DFT results

La₂Ti₂SiO₉ (C2/m, no. 12) / r2SCAN with independent particles and HSE06's gap, at 589 nm / double refraction at 589 nm (if that is longer than the direct-gap wavelength): 0.109 / n at 589 nm (for ħω < direct E_g): 2.11
LaMgZnNbN₄ (Cc, no. 9) / r2SCAN with independent particles and HSE06's gap, at 589 nm / double refraction at 589 nm (if that is longer than the direct-gap wavelength): 0.078 / n at 589 nm (for ħω < direct E_g): 2.66